Computed values

According to rev-vdW-DF2, the band of the Ge-H stretch of GeH2 bonded to two Si (the lower in wavenumber of 2 such; one mode per cell) at the reacting site before the step Cl* + H* → HCl(g) (with one atom from each of two neighbouring top atoms that aren't dimerised (GeH-Cl and GeH-H); each site atom also has an outer H) on otherwise H-covered Si(001)-2×1 (2.4 nm² cell) (remark: not checked against measurements) has an infrared intensity (per cell, field normal to the surface) of 3.4 km/mol. At the r2SCAN+rVV10 level, the band of the antisymmetric deformation of CH3 bonded to N (mixed with the umbrella of CH3 bonded to N; 8 modes per cell) at the reacting site before the step O-H* + O-Hf(C5H5)(NMe2)2* → (O)2Hf(C5H5)(NMe2)* + HNMe2 (earlier: HfCp(NMe2)3 binds at O-H and loses NMe2 as HNMe2) on amorphous SiO2 with 4.1 OH/nm² (1.5 nm² cell) (remark: not checked against measurements; one small patch, and a learned potential made the glass) shows an infrared intensity (per cell, field normal to the surface) of 17 km/mol.